Computed values

Q: What does vdW-DF3-opt1 give for Ca₃Ag₂F₈(001) in No. 10 (9.6 Å film)?
A: The electron affinity χ is 3.90 eV.